Computed values

* InGaZnO4 (amorphous), Zn atom (neighbours O at 1.95, 2.00, 2.11, 2.16 and 2.17 Å; nearest metal In at 3.16 Å; 4.5 Å from the defect) at interstitial H (charge 0; as H on metal; nearest metals Zn at 1.8 Å, Zn at 2.4 Å, Ga at 2.4 Å, In at 2.5 Å and In at 2.9 Å): r²SCAN (remark: a learned potential made the glass; the isotropic part lacks core polarization; this form is never the stable one in HSE06) isotropic part of the ⁶⁷Zn hyperfine interaction -3.5 MHz, ⁶⁷Zn HFC tensor principal value of least magnitude -1.1 MHz, intermediate-magnitude ⁶⁷Zn A-tensor principal component -4.1 MHz, ⁶⁷Zn hyperfine coupling Azz (largest-magnitude principal value) -5.3 MHz
* amorphous gallium-zinc oxide (1:5 Ga:Zn), Zn atom (neighbours O at 1.89, 1.91, 1.99 and 2.05 Å; nearest metal Zn at 2.85 Å; 6.27 Å from the defect) at an O vacancy holding one H (charge 0; as H on metal; the missing O was bonded to 1 Ga and 3 Zn; nearest metals Ga at 1.7 Å, Zn at 2.2 Å, Zn at 2.3 Å, Zn at 2.7 Å and Zn at 3.3 Å): LAK on r2SCAN geometries (remark: not checked against measurements; a learned potential made the glass; it may ionize in a larger cell; the isotropic part lacks core polarization; this form is never the stable one in HSE06) isotropic part of the ⁶⁷Zn hyperfine interaction 13.3 MHz, ⁶⁷Zn HFC tensor principal value of least magnitude 12.3 MHz, intermediate-magnitude ⁶⁷Zn A-tensor principal component 12.7 MHz, ⁶⁷Zn hyperfine coupling Azz (largest-magnitude principal value) 14.9 MHz